First-principles data

PBEsol predicts that Si diffusion in the Rh bulk (remark: the same calculation in r2SCAN missed its lab check) has a relative energy of substitutional Si, referenced to the most stable Si state there of 0.00 eV and a substitutional silicon–rhodium vacancy pair energy relative to the most stable silicon state there of 1.93 eV.
binary-encounter-Bethe (BEB) theory on Hartree-Fock orbitals with an ωB97M-V threshold predicts that gaseous HfI (name: hafnium monoiodide) (remark: not checked against measurements; its ionization threshold is unsure) has a Maxwellian electron-impact ionization rate coefficient at Te = 2 eV of 1.9e-15 m³/s and a Maxwellian electron-impact ionization rate coefficient at Te = 3 eV of 9.3e-15 m³/s.
optB88-vdW//rev-vdW-DF2 predicts that the reaction MoI4* + Si* → MoI3* + SiI* on Si-terminated Mo3Si(110) precovered with 8.9 Si per nm² (1.35 nm² cell) (remark: the same calculation in rev-vdW-DF2 missed its lab check on clean surfaces' barriers) has an ETS − EIS, with the reactants adsorbed separately as the initial state of 0.50 eV.
RPBE on rescaled r²SCAN geometries gives S trapped at a vacancy of Ti in TiC (Fm-3m) (S next to 5 Ti and 6 C, host C displaced off the lattice sites, including the vacancy's formation, S taken from H2S with release of H2, removed Ti referred to the pure element) (remark: not checked against measurements) an energy of solution ΔE_sol (ZPE not included) of 5.51 eV and a zero-point-corrected dissolution energy (zero-point term from r²SCAN) of 5.46 eV.
HISS predicts that a vacancy–copper defect pair (V_O–Cu_Zn) in zinc oxide (ZnO) (total magnetic moment 1 μB for q = 0 and 0 μB for q = -1) (remark: one charge is never the lowest (negative U); the carrier changes its orbital on the way; such barriers missed their lab check, and real ones can be far lower) has a classical electron capture barrier at charge 0 from the configuration coordinate diagram of 0.00 eV, a Marcus barrier for electron capture in charge state 0 of 0.00 eV and a Marcus hole-capture barrier, q = -1 of 0.35 eV.
CCSD(T) with a fixed core hole on r²SCAN+rVV10 geometries gives a Si atom (bonded to 2 H and 2 C) of gaseous dimethylsilane (SiH2Me2) (single molecule in vacuum) a Si 2p3/2 core-level shift with respect to Si bound to 4 H atoms in gaseous SiH₄ of -0.79 eV.
ωB97X-D3(BJ) predicts that the reactant complex of the gas-phase ligand exchange MoO2(acac)2 + SiH2Cl2 → MoO2(acac)Cl + SiH2ClOC(CH3)(CHC(CH3)(O)) (singlet; acac: acetylacetonate) has a d(Mo–O) for the bond broken by the reaction of 1.99 Å, a bond order (Mayer) of the Mo–O bond broken on going from reactants to products of 0.98, a d(Si–Cl) for the bond broken by the reaction of 2.05 Å, a bond order (Mayer) of the Si–Cl bond broken on going from reactants to products of 1.11, a r(Mo–Cl) for the bond made in the reaction of 4.15 Å and a Mo–Cl Mayer BO (bond made in the reaction) of 0.00.
binary-encounter-Bethe (BEB) theory on G0W0 levels//ωB97X-D3(BJ) predicts that gaseous IrCp(N2) (name: (cyclopentadienyl)(dinitrogen)iridium) (remark: not checked against measurements) has a total electron-impact ionization cross section at 8 eV of 0.359 Å², a total electron-impact ionization cross section at 10 eV of 1.67 Å², a total electron-impact ionization cross section at 12 eV of 3.36 Å², a total electron-impact ionization cross section at 15 eV of 5.95 Å², a total electron-impact ionization cross section at 20 eV of 10.6 Å² and a total electron-impact ionization cross section at 30 eV of 17.2 Å².
r²SCAN on PBEsol geometries predicts that amorphous Ru72Al18O10 (melt-quenched) (remark: its elements have begun to separate, so it may depend on the cell's size; a learned potential made the glass) has a DOS at the Fermi level of 0.77 states/(eV atom).
r²SCAN ΔSCF on r²SCAN+rVV10 geometries predicts that a C atom (in a molecule with no bond to the surface; bonded to H, 2 C and Ru; C-C 1.43 to 1.51 Å, C-Ru 2.24 Å; one of 2 alike) of intact adsorbed tricarbonyl(1,3-cyclohexadiene)ruthenium on a-Al₂O₃ with OH coverage of 7.2 nm⁻² (areal coverage of 0.90 per square nanometer) (remark: not checked against measurements; one small patch, and a learned potential made the glass; the surface is metastable, as it has a lower form) has a core-level C 1s binding-energy shift (relative to C bonded to H, 2 C and Ru in gaseous Ru(chd)(CO)3, C-C 1.43 to 1.51 Å, C-Ru 2.22 Å) of -0.25 eV, an initial-state part of the C 1s shift (relative to C bonded to H, 2 C and Ru in gaseous Ru(chd)(CO)3, C-C 1.43 to 1.51 Å, C-Ru 2.22 Å) of 0.48 eV and a final-state (screening) part of the C 1s shift (relative to C bonded to H, 2 C and Ru in gaseous Ru(chd)(CO)3, C-C 1.43 to 1.51 Å, C-Ru 2.22 Å) of -0.73 eV.
r2SCAN gives an O atom (bonded to 1 Ga and 2 Zn; 3.20 Å from the defect) at an O vacancy with one H 4.0 Å away (charge -1; as H on metal; the missing O was bonded to 1 Ga and 2 Zn; the metals nearest to the vacant site are Zn at 1.4 Å, Zn at 1.7 Å, Ga at 2.1 Å, Ga at 3.1 Å and Zn at 3.2 Å) in amorphous Ga-Zn oxide (Ga:Zn = 1:2) (remark: such values missed their lab check; a learned potential made the glass; metals trap two of the electrons, and in HSE06 such forms are almost never as stable as charge +1) a ¹⁷O quadrupolar coupling constant C_Q of 6.41 MHz and a quadrupolar asymmetry of 0.38.
r2SCAN predicts that an added nitrogen atom in amorphous TaC (ensemble average over cells, no zero-point contribution) (remark: not checked against measurements; the glass itself settled at a site, which makes this unsure; a cell of the glass isn't fully settled; the settled glass's own saddles weren't calculated, which makes the barrier unsure; a most stable site has a host atom moved to another place, and a lower one may have been missed; the chain of hops may not join up in DFT; a site's energy may be too low, if the glass itself settled; an unconverged hop may be higher; for H in metallic glasses such barriers are mostly above the measured ones; a learned potential made the glass) has an activation energy for diffusion Qd of 3.82 eV.
ωB97M-V/SMD//B3LYP-D4 predicts that HO₂⁻ cleavage of the Si–N bond in Si(NH₂)(OH)₂–NH₂ (Si3N4 cluster model) in aqueous solution, without O–O bond scission (with 3 extra explicit water molecules and 1 M etchant, via an associative route other than the lowest route identified) (remark: this method missed its lab check; ωB97M-V's Si-N barriers are far below those from measured etch rates) has a Gibbs free energy of activation ΔG‡ at 25 °C for the greatest climb from the reactants or any previously reached minimum of 41.2 kJ/mol.
LAK on r²SCAN geometries predicts that an In atom (bonded to 6 O; 3.29 Å from the defect) at interstitial H (charge -1; as H on metal; nearest metals Zn at 1.7 Å, In at 2.0 Å, Zn at 2.5 Å, In at 3.1 Å and In at 3.3 Å) in amorphous In-Zn oxide (In:Zn = 2:1) (remark: such values missed their lab check, which had only other elements; a learned potential made the glass; usually not the lowest form at this charge; includes a lasting rearrangement of the glass) has a quadrupole coupling constant C_Q of ¹¹⁵In of -329 MHz.
r²SCAN+rVV10 predicts that CuLaP₂S₆ monolayer, CuInP₂S₆ structure type (dipole-down state, relaxation started from a polar geometry) (remark: this method missed its lab check; another form is lower than the polar one) has a height of the mobile cation above the mid-plane of the layer of 1.309 Å.
r²SCAN+rVV10 gives a substrate-free Hf₀.₅Zr₀.₅O₂ film 5 cation layers thick, cut parallel to the (111) plane of the monoclinic P21/c crystal (alternating Hf and Zr planes, 4 O per surface per 49 Å² cell replaced by 2 F each) (remark: not checked against measurements; the k-mesh can miss a band edge) a two-surface average ionization energy (IE) of 9.89 eV and an EA (average of both surfaces) of 5.49 eV.
RPBE predicts that Si-site C at the (011) twin boundary in the C54 phase of TiSi₂ (areal solute density 1/1.13 nm⁻², indices referred to a cell with a < b < c) (remark: not checked against measurements) has a segregation energy from its most stable form, off the lattice sites beside an empty Si site, in bulk TiSi2 (negative if bound) (most stable site) of -0.60 eV.
DD-RSH-CAM predicts that ruthenium in an interstitial position in Al₂SbAs (P4̄m2, tetragonal) (chemically ordered alloy) (remark: a lower state may be missing; this method missed its lab check on levels) has a PL FWHM (300 K, electron capture, initial charge +1) of 0.23 eV.
r²SCAN+rVV10 predicts that a rearranged form of amorphous Si3N4 with F and NH, after adsorbing 0.9 HF per nm² (1.16 nm² cell) (remark: a rebuilt layer, which a real surface needn't reach; one patch of a glass that a learned potential made) has a Bader charge state (average net charge) of newly added F attached to 1 Si of -0.90 e and a mean F-Si bond length for added fluorine bonded to 1 Si of 1.572 Å.
r²SCAN+rVV10//rev-vdW-DF2 gives the surface step RuCl₂(CO)₃* + Al* → RuCl(CO)₃* + AlCl* on the Al-terminated RuAl(100) surface carrying 14.9 preadsorbed Al per nm² (slab area 1.61 × 10⁻¹⁴ cm² per cell) (remark: the same calculation in rev-vdW-DF2 missed its lab check on clean surfaces' barriers; the surface itself rearranges; the layer is metastable; no saddle was found on the path; the clean surface's cell may differ in width) an E_max(covered) − E_max(clean) along the proposed path, each referenced to the gas of -0.69 eV.
r2SCAN predicts that the Σ3 (111)[11̄0] symmetric tilt CSL boundary in CsCl-type IrAl with Al substituted by Co (lowest-energy site, one solute atom per 0.62 nm²) has a distance between the cobalt solute and its closest iridium neighbor of 2.75 Å, a distance between the cobalt solute and its closest aluminum neighbor of 3.09 Å, a net Bader charge of the Co solute of 0.57 e, a Hirshfeld magnetic moment of the cobalt solute of 2.12 μ_B and a V_Voronoi of the Co solute of 17.2 Å³.
r2SCAN gives nitrogen in an interstitial position in Ti₂AlC (titanium aluminum carbide) (P6₃/mmc, hexagonal) (lowest-energy site, N coordinated by 3 Al and 2 Ti) a closest N-Al contact of 1.93 Å, a closest N-Ti contact of 2.09 Å and a distance between the N atom and the closest Al site of the perfect lattice of 1.76 Å.
PBEsol on HSE06 geometries gives a chromium substitutional in germanium (Ge) (at the measured lattice, charge -1, spin 3/2, about C3v symmetry, nucleus: Cr with 4 Ge at 2.45 to 2.46 Å, part of the defect and with the most spin) (remark: may be spin-contaminated; sensitive to the k-mesh) a ∫(ρ↑ − ρ↓) dV over the atom's Voronoi cell of 3.212 electrons.
r²SCAN molecular dynamics gives one impact of a neutral 25 eV Ar atom on hydroxylated m-HfO₂ (001) bearing 7.6 bridge-bonded OH groups per nm² (incident along the normal, aimed at a point 0.1 Å from the highest Hf atom, on a line that passes 1.83 Å from O at the top and 1.78 Å from O 0.3 Å below the top, slab at 0 K, depths below the host's highest atom, negative above it) (remark: one trajectory, not a mean) a change in potential energy ΔU at t = 38.9 fs of 5.66 eV, a change in potential energy ΔU at t = 47.9 fs of 4.32 eV, a change in potential energy ΔU at t = 56.9 fs of 5.89 eV, a change in potential energy ΔU at t = 65.9 fs of 7.21 eV, a change in potential energy ΔU at t = 74.9 fs of 8.00 eV and a change in potential energy ΔU at t = 115 fs of 8.24 eV.
LAK on r²SCAN geometries gives an O atom (bonded to 2 Ga and 1 Zn; 2.91 Å from the defect) (the lower in coupling of 2 such) at an O vacancy with two H 3.4 and 5.8 Å away (charge +2; as one H on metal and a hydroxyl; the missing O was bonded to 2 Ga and 1 Zn; the metals nearest to the vacant site are Ga at 1.7 Å, Ga at 2.0 Å, Zn at 2.2 Å, Ga at 3.3 Å and Zn at 3.4 Å) in amorphous GaZnO_x (Ga/Zn = 2/1) (remark: such values missed their lab check; a learned potential made the glass; includes a lasting rearrangement of the glass) a ¹⁷O quadrupolar coupling constant C_Q of 4.47 MHz.
r²SCAN+rVV10 gives the reaction Ta-O + H2S → Ta-SH + H-O of one molecule with one Ta-O bond in amorphous Ta2O5 (at one 2.02 Å bond picked as typical, with the attacked Ta bonded to 6 O, and the leaving O to 2 Ta at an angle of 167° to the bond) (remark: barely checked against measurements; a learned potential made the glass; probably about 0.2 eV too low, to judge by coupled cluster on molecules; the search is unsure in glasses with a metal; the attacked bond doesn't fully break) a barrier height ΔE‡ relative to the infinitely separated molecule and glass of 2.49 eV.
r2SCAN gives a (100)-oriented surface of germania (GeO₂) (P4₂/mnm, tetragonal) (rutile structure, 17.7 Å thick slab, O-terminated on both sides, relaxed in a (1×1) surface cell, cleaved between atomic planes 0.50 Å apart, O atom 2.36 Å below the topmost atom) an out-of-plane displacement Δz from the bulk site (positive outward) of -0.04 Å, an in-plane shift Δr∥ from the bulk lattice site of 0.06 Å, a q_Bader of -1.30 e and a closest O-Ge contact of 1.839 Å.
HSE06 gives a Si dangling bond (backed by two Si and one O) with added H near the interface of Al-doped HfO2/SiO2 on Si(001) (in the silicon layer, 0.5 Å away from interface 4 with SiO₂, bottom (001) face) (remark: one site in one model) a total spin magnetisation in charge state 0 of 0.00 μ_B.
r2SCAN gives cubic SrTiO₃ (Pm-3m) doped with F on 2.08% of the O sites (1.0×10²¹ cm⁻³) (neutral dopants in a periodic supercell, undoped r2SCAN lattice parameters, without SOC) (remark: not checked against measurements; forms that distort the whole host were lower) a Fermi energy measured from the bottom of the conduction band for rigid filling of the undoped host bands with as many electrons of 0.151 eV and a DOS at the Fermi level in the rigid-band approximation (undoped host, same electron density) of 1.3e+22 per eV per cm³.
PBEsol gives interfacial diffusion of In at the Rh(111)/α-Al₂O₃(0001) coincidence interface with Al termination (periodic interface cell with 3:1 surface cells, 30° between the lattices, Al₂O₃ strain -2.2% × -2.2%) (remark: the same calculation in r2SCAN missed its lab check; an idealized interface; the cell's two interfaces act on each other across the thin layer) a relative energy of substitutional In, referenced to the most stable In state there of 0.11 eV and a substitutional indium–rhodium vacancy pair energy relative to the most stable indium state there of 0.00 eV.
RPBE on r²SCAN geometries predicts that Sn on Ru's site in amorphous Ru46W28N26 (mean over sites) (remark: not checked against measurements; a learned potential made the glass; only 1 site gave a value; sites were chosen for an easy hop of the host's atom) has a dopant–vacancy pair binding energy, adjacent Ru vacancy, positive if attractive of 0.63 eV.
r²SCAN+rVV10 predicts that the band of the bend of OH bonded to two Hf (the lower in wavenumber of 2 such; one mode per cell) at the reacting site after the step Hf-O-H* + Hf(NMe2)4 → Hf-O-Hf(NMe2)3* + HNMe2 (earlier: HfCl4 binds at O-H and loses Cl as HCl, then H2O replaces the grafted group's Cl with OH, releasing HCl (three times)) on hydroxylated α-cristobalite SiO₂(101) (single silanols, 4.9 OH/nm²) (computational cell 1.6 nm² in area) (remark: such values missed their lab check in r2SCAN+rVV10; the product may have lower forms) has a harmonic vibrational wavenumber ν̃ of 481 cm-1 and an ω_harm (D in place of H) of 375 cm-1.